Calculated properties

We ran r²SCAN on Mn2GaGe(10-2) surface [P2_1, #4] and found that its γ_surf is 1.1 J m⁻².
We ran r²SCAN on TiTa4B6(010) surface [Cmmm, #65] and found that its γ_surf is 3.4 J m⁻².
When SrCo2Ga3(11-21) surface [P6/mmm, #191] is calculated with r²SCAN, the γ_surf is 0.9 J m⁻².
We ran r²SCAN on CaRh6As4(20-21) surface [P-6m2, #187] and found that its γ_surf is 1.2 J m⁻².
We ran r²SCAN on the (01-12) surface of Na9ScMo6O24 [R-3] and found that its γ_surf is 0.4 J m⁻².
When Cs2NaSbBr6(331) surface [Fm-3m, #225] is calculated with r2SCAN+rVV10, the γ_surf is 0.3 J m⁻².
We ran r2SCAN+rVV10 on CuIn5Te8(112) surface [C2, #5] (remark: may be polar) and found that its γ_surf is 0.5 J m⁻².
We ran r²SCAN on the (101) surface of ScIrGe [Pnma] and found that its γ_surf is 1.6 J m⁻².
When Fe13Si2(110) surface [P-1, #2] is calculated with r²SCAN, the γ_surf is 2.5 J m⁻².
When Na6ScTa3Si6O24(010) surface [P1, #1] is calculated with r²SCAN, the γ_surf is 1.1 J m⁻².
We ran r²SCAN on Sr4IrO6(12-32) surface [R-3c, #167] and found that its γ_surf is 1.1 J m⁻².
We ran r²SCAN on LiEr4Ge4(121) surface [Pnma, #62] and found that its γ_surf is 1.2 J m⁻².